DFT results

Ti-Ta-W-Ru compound TiTaWRu [P4mm, No. 99]
functional: DFT-r2SCAN
volume per atom: 15.7 Å³/atom

Pt-Al compound Pt$_{5}$Al [Cmmm, No. 65]
functional: MEAM (force field)
volume per atom: 14.7 Å³/atom

Ni-Al compound Ni$_{3}$Al [P6$_{3}$/mmc, No. 194]
functional: DFT (LDA)
volume per atom: 10.6 Å³/atom

K$_{2}$MnI$_{3}$Cl$_{3}$ [Fmm2, No. 42]
functional: DFT-r2SCAN
volume per atom: 32.9 Å³/atom